Computed values

Co₄Pt₃Mn₂ (space group C2/m) was studied in DFT-PBEsol, where its enthalpy of formation equals 0.0 eV/atom.
A neutral As vacancy (site 1 of 2) in La₆BiAs₃Te₂ (space group P1̄) (36-atom cell, from the pure elements) was studied in DFT (r2SCAN), where its defect formation enthalpy ΔH_f equals 4.4 eV.
A neutral In antisite on the Mg site in MgTi₄InC₂ (space group P6̄m2) (32-atom cell, from the pure elements) was studied in PET-OMAD-S (machine-learned potential), where its defect formation enthalpy ΔH_f equals -1.1 eV.
Within HISS, Ba₂SnBiO₆ (space group Fm3̄m) is found to have a DOS near E_F (about ±0.4 eV) of 0.087 states/eV per atom.
Within DFT (r2SCAN), the (11-20) surface of Zn2Al3 (space group P-3m1) (9.8 Å film) is found to have a DOS near E_F (about ±0.2 eV) of 0.379 states/eV per atom.
A (100)-oriented film of SrScIn (about 7 Å thick (on the ordered crystal's own axes), with Mg for the outermost In) was studied in DFT-PBEsol, where its DOS near E_F (about ±0.2 eV) equals 1.375 states/eV per atom.
Te substituting for S in MgCu2SiSSe3 (space group Cm) (1 in 4) was studied in hybrid DFT (HSE06) (remark: doubtful: it includes the strain energy of another functional's geometry), where its substitution energy E_sub equals 1.1 eV.
Within MACE-MPA-0 (machine-learned potential), a (0001)-oriented surface of Ti₂Pd₂Sn (space group R3̄m) (14.2 Å film) is found to have a surface energy of 1.4 J m⁻².
Within r2SCAN+D3(BJ)-ATM, a (112̄0)-oriented surface of ordered Mg₀.₅Cd₀.₂₅Zn₀.₂₅Se (space group P3m1) (10.4 Å film) is found to have a theoretical smallest direct gap of 2.474 eV.
A neutral Se vacancy (site 4 of 8) in ordered Cd₀.₆₂₅Zn₀.₃₇₅Se (space group P3m1) (48-atom cell, from the pure elements) was studied in r2SCAN+rVV10 (remark: doubtful: it includes the strain energy of another functional's geometry), where its defect formation enthalpy ΔH_f equals 3.1 eV.
S substituting for Se (site 2 of 2) in Y4InSe3 (space group I4/mmm) (1 in 15) was studied in optB88-vdW, where its DOS near E_F (about ±0.4 eV) equals 0.330 states/eV per atom.
Within r2SCANh, Cu-site Ni in CuAlSnSe₄ (space group Imma) (1 in 4) (remark: doubtful: the moment doesn't fit the electron count, so bands are partly filled on this k-mesh) is found to have a theoretical occupied-unoccupied gap of 0.000 eV, a M_tot per cell of 1.49 μB and a largest atomic spin magnetic moment of 1.140 μB.